Computed values

DFT (r2SCAN) gives a substitutional Cl impurity at the Br site in SrCoO₂Br [Cmcm] (substituted fraction x = 1/6) a net spin magnetization integrated over the cell of 12 Bohr magnetons.
SevenNet-0+D3(BJ) (machine-learned potential) predicts that Hg4ZnS5 [I-4m2] (remark: without LO-TO splitting) has a top zone-centre optical mode of 278 cm^-1.